First-principles data

r²SCAN on HSE06 geometries run on monoclinic zirconia, C_O–Cl_O pair, charge -2, spin 1/2, on the O site with 4 Zr at a mean 2.21 Å and the O site with 3 Zr at a mean 2.09 Å, about C1 symmetry, nucleus: Zr with 6 O at 2.11 to 2.28 Å and 1 Cl at 2.41 Å, with the most spin (remark: not checked against measurements) finished: C_Q(⁹¹Zr) = -22.7 MHz